Simulation summary

Calculations on substitutional H on an O site (H_O) in low-density amorphous InGaZnO4 (5.53 g/cm³) (mean over sites) with HSE06 (relaxed in HSE06) + transition-state theory with r2SCAN prefactors (remark: a learned potential made the glass; not checked against measurements) yield a log10 of the rate in Hz at 100 °C for the lowest-barrier hop that takes H off a metal and into a hydroxyl, charge +1 of -0.9, a log10 of the rate in Hz at 250 °C for the lowest-barrier hop that takes H off a metal and into a hydroxyl, charge +1 of 3.1 and a log10 of the rate in Hz at 400 °C for the lowest-barrier hop that takes H off a metal and into a hydroxyl, charge +1 of 5.4.